Calculated properties

| Crystal | System | Theory | Remark | Result |
|---|---|---|---|---|
| PH₃(ads) on dehydrated amorphous SiO₂, 1.4 free OH per 100 Å², strained Si exposed | molecular adsorbate, areal density 0.69 nm⁻² | r2SCAN+rVV10 | one small patch, and a learned potential made the glass; the surface is metastable, as it has a lower form | Bader charge on the adsorbate (net, positive for electron loss) 0.10 e; vacuum-level change caused by the adsorbate -0.88 eV |
| low-density non-crystalline InGaZnO₄ (mass density 5.24 g/cm³) | O atom (bonded to 2 Ga and 1 Zn at 1.84 to 1.89 Å), non-defective cell, melt-quench realization 4 | LAK on r2SCAN geometries | such values missed their lab check; a learned potential made the glass | electric quadrupole coupling constant C_Q of the O-17 nucleus 4.66 MHz |